First-principles data

When Ba2AgAuAs2 [#187] is calculated with PBEsol, the density of states within about 0.4 eV of the Fermi level is 0.122 states/eV per atom. We ran HSE06 on Lu2BiO2 [I4/mmm] (remark: doubtful: it includes the strain energy of another functional's geometry) and found that its formation energy is -2.76 eV per atom. When a Pt_Ir center in IrGe4 [#152] (1 of 6 replaced) is calculated with HSE06, the substitution energy is 0.13 eV. We ran r²SCAN on NbAuAl [#194] and found that its density of states within about 0.2 eV of the Fermi level is 0.611 states/eV per atom. We ran r²SCAN on a neutral Ga-on-Sn antisite in Ag2GaSnSe4 [I-4] (40-atom cell) and found that its density of states within about 0.4 eV of the Fermi level is 0.254 states/eV per atom. We ran HSE12s on a W4Mo4Cr(010) slab [#69] (thickness t = 9.3 Å) (remark: doubtful: it includes the strain energy of another functional's geometry) and found that its surface energy is 3.65 J/m². We ran TASK on a Pb_Sc center in a sheet of Sc2Se3 (1 of 14 replaced) and found that its net spin moment of the cell is 1 μB and its largest spin moment on one atom is 0.150 μB. When an Y6RuGa2(10-10) slab [#189] (thickness t = 6.7 Å) is calculated with optPBE-vdW, the density of states within about 0.2 eV of the Fermi level is 1.362 states/eV per atom.